DFT results

L12 GaFe3, (111) surface, 8.3 Å film by GGA-PBE => density of states within about 0.2 eV of the Fermi level 0.879 states/eV per atom, spin polarisation near the Fermi level -53.15 %, largest spin moment on one atom 2.539 μB
CoLiAs [P4/nmm], (001) surface, 18.2 Å film by GGA-PBEsol => mean distance to the nearest neighbour 2.433 Å, shortest distance between two atoms 2.316 Å
MoHfO5 [Cm], (010) surface, 3.8 Å film by HSE06@PBE => ionization potential 7.93 eV
BiSbSeTe2 [R3m], sheet, 1 layer by PBE+D3(BJ) => cleavage energy 0.44 J/m²
Ge, (110) surface, 6.1 Å film, hydrogen-capped by GGA-PBE => electron affinity 3.56 eV
HfSSe [P3m1], sheet, 5 layers by LDA (remark: doubtful) => ionization potential 5.78 eV
ordered LiTa0.5Nb0.5O3 [R3] by GGA-PBE => volume 10.9 Å³ per atom
MgSnO2 [P21/m], Sb-for-Sn substitution, 1 in 8 by GGA-PBEsol => substitution energy 1.35 eV
VTiO4 [I-4m2], (100) surface, 5.7 Å film by GGA-PBE => net moment 0.15 μB per atom
VTaC2 [P4/mmm], (110) surface, 10.9 Å film by GGA-PBE => surface energy 1.37 J/m²
α-Al2O3 [R-3c], (0001) surface, 6.6 Å film by GGA-PBEsol (remark: doubtful: it includes the strain energy of another functional's geometry) => surface energy 1.64 J/m² [measured: Al2O3 (R-3c): mean surface energy 1 J/m² (from equilibrium with liquid nickel, sessile drop)]
Hf2BO [R-3m] by GGA-PBEsol => volume 12.6 Å³ per atom